Computed values

formula; space group; case; theory; result
In2Ag2Se3Te; C2, #5; Ga incorporated on the In sublattice, 1 of 8 replaced; PET-OMat-S (machine-learned potential); substitution energy -0.02 eV
Ni5Al; P-62m; (10-10) surface, 3.7 Å film; r2SCAN; surface energy 2.47 J/m²
B19 AuTi; Pmma, #51; -; AM05; theoretical band gap 0.00 eV
Mg5ZnO6; P-4m2; (110) surface, 7.9 Å film; PBEsol; ionization energy 5.02 eV
AuCu2Ba4; C2/m, #12; -; r2SCAN; "mean distance from Au to its 6 nearest neighbours 3.114 Å; mean distance from Cu to its 6 nearest neighbours 3.164 Å"
Zn5Cd2S7; R3m, #160; I incorporated on the S sublattice (site 5 of 7), 1 of 21 replaced; vdW-DF-C09; "theoretical widest gap near the Fermi level 1.287 eV; theoretical gap between filled and empty levels 0.000 eV"
NbTa5C6; P-3m1, #164; neutral Nb vacancy, 48-atom supercell; r2SCAN; density of states within about 0.4 eV of the Fermi level 0.288 states/eV per atom
PbCdRbCs; Ama2, #40; -; EV93; hole mass (harmonic mean over directions) 1.395 m_e